{"compound": "zinc-blende GaN", "system": "gold at the gallium position (Au_Ga), 1 in 16", "method": "r²SCAN", "unit-cell parameter a [Å]": 4.529, "average distance from the dopant site to its 4 nearest neighbors [Å]": 2.179, "atomic volume change ΔΩ/Ω0 [%]": 2.079}
{"compound": "Pt2Si3Ta", "space_group": "Pmc21", "system": "(010) slab, 9.3 Å film", "method": "GGA-PBEsol", "work function [eV]": 4.1}
{"compound": "Al3In4P7", "space_group": "R3m", "system": "neutral aluminum vacancy (V_Al) (site 2 of 3), 42-atom cell", "method": "HSE", "remark": "doubtful: a label or description may not fit the structure that was computed", "calculated maximum gap around the Fermi energy [eV]": 0.711, "calculated highest occupied to lowest unoccupied eigenvalue gap [eV]": 0.000, "M_tot per cell [μB]": 0.500, "largest single-site spin moment (m_max) [μB]": 0.075}
{"compound": "Pb2SrTe3", "space_group": "P-3m1", "system": "neutral tellurium vacancy (V_Te) (next to 3 Pb and 3 Sr), 24-atom cell", "method": "HSE", "average outward displacement of the defect's nearest neighbors [Å]": -0.086, "maximum change in position of a host atom [Å]": 0.333}
{"compound": "Ag8Al", "space_group": "I4/mmm", "system": "(100) slab, 8.5 Å film", "method": "r²SCAN", "work function [eV]": 4.2}
{"compound": "AcF6Ga", "space_group": "R-3m", "system": "neutral fluorine vacancy (V_F), 24-atom cell", "method": "HSE", "calculated maximum gap around the Fermi energy [eV]": 4.584, "calculated highest occupied to lowest unoccupied eigenvalue gap [eV]": 1.957, "M_tot per cell [μB]": 1, "largest single-site spin moment (m_max) [μB]": 0.178}
{"compound": "RuI3", "space_group": "P-31m", "system": "neutral I vacancy, 24-atom cell", "method": "r2SCAN+D3(BJ)", "average outward displacement of the defect's nearest neighbors [Å]": 0.113, "maximum change in position of a host atom [Å]": 0.148}
{"compound": "Cu2PuSi2", "space_group": "I4/mmm", "method": "HSE", "remark": "not the ground state", "calculated Eg [eV]": 0.0}
{"compound": "Sn2Ge3SeTe4", "space_group": "Cm", "system": "neutral Te vacancy (site 2 of 4), 30-atom cell, from the pure elements", "method": "r2SCAN+SOC", "remark": "doubtful: it includes the strain energy of another functional's geometry", "ΔEf [eV]": 2.3}
{"compound": "Pt2Se5TeZr", "space_group": "Cm", "method": "HSE06+D3", "calculated Eg [eV]": 1.0}
{"compound": "BrF2Na", "space_group": "P63/mmc", "system": "tellurium at the bromine position (Te_Br), 1 in 8", "method": "GGA-PBEsol", "remark": "doubtful: the moment doesn't fit the electron count, so bands are partly filled on this k-mesh", "M_tot per cell [μB]": 0.779, "largest single-site spin moment (m_max) [μB]": 0.344}
{"compound": "CoCuTi6", "space_group": "I4/mmm", "system": "(100) slab, 10.5 Å film", "method": "GGA-PBEsol", "surface energy γ [J/m^2]": 2.0}
{"compound": "RhPtCu2", "space_group": "R3m", "system": "(11-20) surface, 8.0 Å film", "method": "HSE", "remark": "doubtful: it includes the strain energy of another functional's geometry", "surface energy γ [J/m^2]": 1.9}
{"compound": "NbS3SeW", "system": "two-dimensional crystal", "method": "rMS-RPBEl", "remark": "doubtful", "work function [eV]": 5.7}
{"compound": "Rb2TeBr2Cl2I2", "space_group": "C2/m", "method": "DSH", "calculated Eg [eV]": 3.2}
{"compound": "SrZr2Pt2", "space_group": "I4/mmm", "system": "neutral Pt vacancy, 25-atom cell, from the pure elements", "method": "OFR2", "remark": "doubtful: it includes the strain energy of another functional's geometry", "ΔEf [eV]": 4.8}
{"compound": "CaBe2Ge2-type As2CeNi2", "method": "GGA-PBEsol", "ΔEf [eV per atom]": -0.9}
{"compound": "SeSi2", "system": "neutral antisite selenium on the silicon sublattice (Se_Si) (next to 2 Se and 2 Si) in a sheet, 24-atom cell", "method": "HSE12s", "remark": "doubtful", "conduction band minimum below the vacuum level [eV]": 4.7}
{"compound": "As2Sc3", "space_group": "Pnma", "system": "tin at the arsenic position (Sn_As) (7-fold site), 1 in 16", "method": "r²SCAN", "N(E) within ~0.4 eV of EF [states/eV per atom]": 0.731}
{"compound": "Cd4Mg2SeTe5", "space_group": "Pmm2", "system": "neutral magnesium vacancy (V_Mg) (site 1 of 2), 24-atom cell, from the pure elements", "method": "PET-OMat-S (machine-learned potential)", "ΔEf [eV]": 3.4}
{"compound": "AgHg2InS4", "space_group": "Cm", "system": "(010) surface, 10.3 Å film", "method": "HSEsol", "remark": "doubtful: it includes the strain energy of another functional's geometry", "surface energy γ [J/m^2]": 0.3}
{"compound": "MoTi", "space_group": "Pmmn", "system": "(010) slab, 11.0 Å film", "method": "r²SCAN", "surface energy γ [J/m^2]": 2.7}
{"compound": "ordered Mg0.25Cd0.5Hg0.25Se", "space_group": "Pmm2", "system": "bromine at the selenium position (Br_Se) (next to 2 Cd and 2 Hg), 1 in 16", "method": "r²SCAN", "unit-cell parameter a [Å]": 4.347, "b lattice parameter [Å]": 8.647, "lattice constant c [Å]": 6.157, "average distance from the dopant site to its 4 nearest neighbors [Å]": 2.968, "atomic volume change ΔΩ/Ω0 [%]": 1.993}
{"compound": "SeSr6Te5", "space_group": "C2/m", "system": "(010) slab, 20.8 Å film", "method": "HSE", "calculated Eg [eV]": 2.2}
{"compound": "Zn2SeTe", "space_group": "Pmm2", "system": "neutral Se vacancy (site 2 of 2), 24-atom cell", "method": "r2SCAN-L", "calculated maximum gap around the Fermi energy [eV]": 1.112, "calculated highest occupied to lowest unoccupied eigenvalue gap [eV]": 1.112, "experimental value": "undoped ZnSe0.5Te0.5 (alloy, F-43m): band gap = 2.3 eV"}
{"compound": "N5NbTi2Zr2", "space_group": "R3m", "system": "neutral antisite niobium on the titanium sublattice (Nb_Ti) (site 2 of 2), 40-atom cell", "method": "r²SCAN", "remark": "doubtful: the cells may differ in a second way, such as a distortion that only some of them made, so their differences needn't come from the stated change", "N(E) within ~0.4 eV of EF [states/eV per atom]": 0.376}
{"compound": "Au8Mg2Pd", "space_group": "C2/m", "system": "(001) slab, 6.2 Å film", "method": "GGA-PBEsol", "N(E) within ~0.2 eV of EF [states/eV per atom]": 0.368}
{"compound": "ordered In0.4Ga0.2Al0.4P0.6Sb0.4", "space_group": "C2", "method": "HSE", "average nearest-neighbor distance around In (CN = 4) [Å]": 2.618, "average nearest-neighbor distance around Ga (CN = 4) [Å]": 2.514}
{"compound": "In2NZr6", "space_group": "Fm-3m", "system": "(111) slab, 10.3 Å film", "method": "r²SCAN", "mean nearest-neighbor separation [Å]": 2.444, "height difference between the highest and lowest nuclei in the film [Å]": 8.100, "shortest interatomic distance [Å]": 2.203}
{"compound": "AsCNbTa", "space_group": "P-6m2", "system": "silicon at the arsenic position (Si_As) (next to 6 Nb), 1 in 8", "method": "r²SCAN", "unit-cell parameter a [Å]": 3.332, "lattice constant c [Å]": 11.85, "average distance from the dopant site to its 6 nearest neighbors [Å]": 2.647, "atomic volume change ΔΩ/Ω0 [%]": -0.381}
{"compound": "CrMoNb", "space_group": "Imma", "method": "PET-OMat-S (machine-learned potential)", "volume per atom [Å3/atom]": 16}
{"compound": "Fe4Ni3Pd2Pt", "space_group": "P4mm", "system": "(110) slab, 3.7 Å film", "method": "GGA-PBEsol", "surface energy γ [J/m^2]": 2.3}